First-principles data

Task: estimate the r2SCAN result for the (110) surface of Ag9Cu in P4/mmm (8.1 Å film).
Answer: ⟨d<sub>NN</sub>⟩ 2.784 Å, film thickness t from the outermost nuclear positions 6.135 Å and min. internuclear distance 2.564 Å

Q: What does r2SCAN+D4+SOC give for BaTeI in Immm?
A: The m<sub>e</sub>* is 0.42 mₑ.